DFT results

We ran r2SCAN+rVV10//rev-vdW-DF2 on the reaction Hf(CH3)2Cp2* → Hf(CH3)Cp2* + CH3* on Hf/N-terminated HfN(100) (remark: the same calculation in rev-vdW-DF2 missed its lab check; an adsorbed state has a lower form, perhaps behind a barrier) and found that its Ea from the adsorbed reactant is 0.60 eV.

We ran RPBE//rev-vdW-DF2 on the breakup of surface-bound HCOOH into adsorbed HCO and OH fragments on the (211) face of rhodium already carrying 9.4 CO per square nanometer (periodic surface cell of 1.07 square nanometres) (remark: the reactant is unbound in this method, so this means little) and found that its Ea from the adsorbed reactant is 2.51 eV.

We ran rev-vdW-DF2 on the reaction Al(N(CH3)2)2(acac)* → Al(N(CH3)2)(acac)* + N(CH3)2* on Al/Cu-terminated η2-CuAl(001) (axes b < c < a) (acac: acetylacetonate) (remark: this method missed its lab check) and found that its Ea from the adsorbed reactant is 0.50 eV and its ETS relative to the gas-phase reactant is -2.67 eV.

We ran RPBE//rev-vdW-DF2 on the reaction Al(CH3)2Cl* → Al(CH3)2* + Cl* on Al-terminated Al3Ti(110) precovered with 3.6 CH3CH(CH3)O per nm² (1.4 nm² cell) (remark: the layer rearranges into a higher form than its reference, and a lower one may exist; an adsorbed state may be short-lived; the saddle has no imaginary mode on a rigid slab; the reactant is unbound in this method, so this means little) and found that its Ea from the adsorbed reactant is 0.62 eV.

When the reaction Si3H8* → SiH3SiH2* + SiH3* on Si-terminated TaSi2(10-12) precovered with 7.9 Br per nm² (1.53 nm² cell) is calculated with optB88-vdW//rev-vdW-DF2 (remark: the same calculation in rev-vdW-DF2 missed its lab check on clean surfaces' barriers; the surface itself rearranges; an adsorbed state may be short-lived; it may split as it lands; the layer has a lower arrangement that the search missed; the layer rearranges into a higher form than its reference, and a lower one may exist; may include a further rebuilding of the surface; only an estimate, as no saddle converged), the Ea from the adsorbed reactant is 2.72 eV.

When Rh(C2H4)2* → Rh(C2H4)* + C2H4* over RhAl(110) terminated by Al and Rh, AlCl precoverage 5.9 nm⁻² (periodic surface cell of 1.01 square nanometres) is calculated with rev-vdW-DF2 (remark: this method missed its lab check on clean surfaces' barriers; the barrier may be too high, as the path starts above the reactants' lowest state; the layer rearranges into a higher form than its reference, and a lower one may exist; the barrier may be too low, as DFT didn't follow the whole path), the Ea from the adsorbed reactant is 2.73 eV and the ETS(covered) − ETS(clean), both relative to the gas phase is 1.32 eV.

We ran optB88-vdW//rev-vdW-DF2 on H2* → 2 H* on nickel/silicon-terminated NiSi(111) precovered with 6.9 chlorine atoms per square nanometre (periodic surface cell of 1.16 square nanometres) (remark: the same calculation in rev-vdW-DF2 missed its lab check on clean surfaces' barriers; DFT didn't follow the whole path) and found that its Ea from the adsorbed reactant is 0.71 eV and its ETS relative to the gas-phase reactant is 0.61 eV.

When Ir(C2H4)* dissociation into Ir* and C2H4* on N-precovered Ir(111) (5.8 N/nm²) (periodic surface cell of 1.03 square nanometres) is calculated with r2SCAN+rVV10//rev-vdW-DF2 (remark: the same calculation in rev-vdW-DF2 missed its lab check on clean surfaces' barriers; the surface itself rearranges; only an estimate, as no saddle converged), the Ea from the adsorbed reactant is 2.17 eV and the reverse activation energy relative to the separately adsorbed products is 1.62 eV.

When dissociation of adsorbed HCHO into HCO* and H* on Si-terminated Mo5Si3(110) is calculated with rev-vdW-DF2 (remark: this method missed its lab check), the Ea from the adsorbed reactant is 0.92 eV and the ETS relative to the gas-phase reactant is -1.00 eV.

We ran optB88-vdW//rev-vdW-DF2 on the reaction Cu(dmap)2* → Cu(CH3N(CH3)CH2CH(CH2)O)(dmap)* + H* on Al-terminated θ-CuAl2(001) (dmap: 1-dimethylamino-2-propoxide) (remark: the same calculation in rev-vdW-DF2 missed its lab check; a bond is so stretched that an adsorbate may be little more than its pieces) and found that its Ea from the adsorbed reactant is 1.85 eV.

When CH3CH2OH* → CH3CHOH* + H* on Mo(110) already carrying 8.9 × 10¹⁴ Cl adatoms/cm² (periodic surface cell of 1.12 square nanometres) is calculated with rev-vdW-DF2 (remark: this method missed its lab check on clean surfaces' barriers; the layer rearranges into a higher form than its reference, and a lower one may exist; only an estimate, as no saddle converged), the Ea from the adsorbed reactant is 1.39 eV and the ETS relative to the gas-phase reactant is 1.14 eV.

When the reaction CH3CH2OH* → CH3CH2O* + H* on Ru(0001) precovered with 2.0 CH2CHCHCH2 per nm² (1.02 nm² cell) is calculated with r2SCAN+rVV10//rev-vdW-DF2 (remark: the same calculation in rev-vdW-DF2 missed its lab check on clean surfaces' barriers), the Ea from the adsorbed reactant is 0.56 eV and the reverse activation energy relative to the separately adsorbed products is 1.36 eV.

We ran rev-vdW-DF2 on the reaction Cu(vtms)* → Cu* + vtms* on Cu(111) (vtms: vinyltrimethylsilane, SiC5H12) (remark: this method missed its lab check; DFT didn't follow the whole path) and found that its Ea from the adsorbed reactant is 0.81 eV.

When the reaction SiH3CH3* → CH3* + SiH3* on W(110) is calculated with RPBE//rev-vdW-DF2 (remark: it probably has a faster way to split), the Ea from the adsorbed reactant is 1.21 eV and the ETS relative to the gas-phase reactant is -0.94 eV.

We ran RPBE//rev-vdW-DF2 on the elementary step cyclo[CH2CH2CH2CH2CH]* → cyclo[CH2CH2CH2CHCH]* + H* on D0₂₃-type ZrAl3(110) with Al termination and found that its Ea from the adsorbed reactant is 1.10 eV.

When scission of surface-bound Pt(CH3)2(CO) into surface-bound Pt(CH3)2 and CO on Pt(111) is calculated with optB88-vdW//rev-vdW-DF2 (remark: the same calculation in rev-vdW-DF2 missed its lab check), the Ea from the adsorbed reactant is 0.23 eV.